Calculated properties

carbonyl sulphide (COS) in R3m, at 3 GPa by rev-vdW-DF2 → volume 16.6 Å^3/atom
C6H3Cl3 in C2/c, at 4 GPa by r2SCAN+rVV10 → hole eff. mass (directional harmonic avg.) 1.355 m_0
Sc3As2Se in C2/m, C2/m order by DFT (r2SCAN) → volume 20.6 Å^3/atom
Zn2AgS4 in Fd-3m, on the lattice of Co2AgS4 by TM → electronic DOS in a window of about ±0.4 eV centered on the Fermi energy 0.684 states/eV per atom